Calculated properties

hexagonal MoReSe₄ (P-6m2); DFT-LDA; volume per atom: 19.5 Å³/atom
cubic TaAs (Fm-3m); PET-OMat-S (machine-learned potential); volume per atom: 18.3 Å³/atom
tetragonal CrTaC₂ (P4/mmm); GGA-PBE; volume per atom: 10.3 Å³/atom
Mg2TiGeO6 (R3), +0.8% uniaxial strain along [0001]; rigid-ion Morse (force field); volume per atom: 10.3 Å³/atom
GaAl7As4Sb4 (Cm), -1.5% biaxial strain in the (100) plane; PET-MAD-S 1.6 (machine-learned potential); volume per atom: 25.5 Å³/atom
tetragonal MgLaLuO₄ (I4mm); SevenNet-0 (machine-learned potential); volume per atom: 12.8 Å³/atom
CoNiSi4 (C2/m), -2.4% uniaxial strain along [100]; PET-OMat-S (machine-learned potential); volume per atom: 12.8 Å³/atom
hexagonal HfNbN₂ (P-6m2); optB88-vdW; volume per atom: 11.5 Å³/atom